First-principles data

Compound	Case	Method	Remark	Calculated band gap of the slab (before the kick) [eV]
initially clean asymmetric-dimer Si(100)-p(2×2) with H added to a coverage of 6.8 × 10¹⁴ atoms/cm²	recoil ejection of H from the surface, H recoil perpendicular to and away from the surface, outermost site, 1 H–Si surface bond, cell area 1.18 nm², 0 K	r2SCAN	on a coarse k-mesh that may miss the band edges	1.72
(10-10) surface of β-phase Si3N4, originally clean, then O-substituted (2 N replaced by 3 O, 3.0 per nm²)	recoil ejection of Si from the surface, kick along the outward normal to Si, 1 Si-N and 3 Si-O bonds to the surface, 1.04 Å below the highest atom, 1.32 nm² cell at 0 K	r2SCAN	on a coarse k-mesh that may miss the band edges	3.65